First-principles data

[diffusion Monte Carlo on cohesion (with LDA's fixed nodes, against r²SCAN+rVV10)] Rb2Sb4S7 in P-1: correction by diffusion Monte Carlo to the cohesive energy = -0.18 eV per atom
[r2SCAN] Tb5GeSi2 in I4/mcm, no spin: energy of formation = -0.78 eV per atom
[r2SCAN] Y3CuGeSe7 in P63: density = 5.63 g/cm³, energy above competing phases = 11 meV/atom, cohesive energy = 4.64 eV/atom [experiment: density 5.773 g/cm³ (hexagonal, calculated from X-ray cell)]
[r²SCAN+U] manganese(IV) selenite (Mn(SeO3)2) in P21/c: net moment = 0.33 μB per atom
[G0W0 from HSE06] strontium scandium oxide Sr2Sc2O5 in C2/m: least direct gap by G0W0 from HSE06 = 6.30 eV, excess of the least direct gap over the band gap by G0W0 from HSE06 = 0.02 eV
[vdW-DF-cx] In2Sb2Te5 in P-3m1: volume = 30.8 Å³ per atom
[the RPA on the bulk modulus (on r²SCAN's orbitals)] LaAu in Pnma: bulk modulus by the RPA = 79.1 GPa
[r²SCAN+rVV10] chalcopyrite copper aluminum selenide: shear modulus = 31 GPa, Young's modulus = 82 GPa